Crystal  Symmetry  Method  Remark  Result
Mn₄Co₅Ga  P4/mmm, no. 123  r2SCAN  metallic, and in good metals electrons carry most of the heat  K/μ 1.71; longitudinal speed of sound 6.36 km s⁻¹; vt 3.64 km s⁻¹; average speed of sound 4.05 km s⁻¹; θD 533 K; theoretical minimum κL 1.5 W/m·K
Rb2Te3  Pnma  r2SCAN+rVV10  -  shear modulus 8.1 GPa; elastic modulus 20.7 GPa; Poisson ratio 0.28; density ρ 4.60 g cm⁻³; bulk modulus of elasticity 14.9 GPa; universal anisotropy 2.3
C₁₁H₉N₅S  P-1, no. 2  r2SCAN+rVV10  -  shear modulus 7.0 GPa; elastic modulus 18.2 GPa; Poisson ratio 0.30; density ρ 1.46 g cm⁻³; bulk modulus of elasticity 10.5 GPa; universal anisotropy 12
KHg₂F₆  C2/m, no. 12  r2SCAN+rVV10  -  average net Bader charge per K atom 0.92 e; average net Bader charge per Hg atom 1.46 e; average net Bader charge per F atom -0.64 e